r²SCAN run on Sc6SeS3 (space group P21/m) finished: mean Bader basin volume V_Bader of Sc = 15.1 Å^3, mean Bader basin volume V_Bader of Se = 28.5 Å^3, mean Bader basin volume V_Bader of S = 25.7 Å^3
r²SCAN run on tetragonal B1 F5 Na2 (space group No. 141) finished: effective mass of conduction electrons within the a–b plane = 0.64 m_0, electron effective mass along the c axis = 0.67 m_0
r²SCAN+rVV10 run on monoclinic Ag1 In5 Te8 (space group No. 5) finished: m_e* (2° from c*) = 0.13 m_0, conduction-band effective mass at 2° from the a axis = 0.15 m_0, electron effective mass m_e* along the b direction = 0.18 m_0
r²SCAN+rVV10 run on triclinic C24H16Cd2N14O6 (space group No. 2) finished: CBM effective mass = 13.00 m_0
r²SCAN+U run on Ba2La2CoTe2O12 (space group R-3) finished: mean Bader basin volume V_Bader of Ba = 22.5 Å^3, mean Bader basin volume V_Bader of La = 17.5 Å^3, mean Bader basin volume V_Bader of Co = 9.2 Å^3, mean Bader basin volume V_Bader of Te = 8.5 Å^3, mean Bader basin volume V_Bader of O = 13.0 Å^3
r²SCAN run on MoAl3 (space group Immm) finished: molybdenum 4d density of states at the Fermi energy per eV per molybdenum atom = 0.68, aluminum 3p density of states at the Fermi energy per eV per aluminum atom = 0.15
r²SCAN run on Sc4TiPd5 (space group P4/mmm) finished: shear modulus = 34.3 GPa, Young modulus = 94.5 GPa, Poisson coefficient = 0.38, D_calc = 7.23 g/cc, bulk modulus = 126 GPa, universal anisotropy factor A_U = 0.50
r²SCAN+rVV10 run on monoclinic Ba1 Ca1 S4 Sr2 (space group No. 10) finished: formation energy = -2.43 eV/atom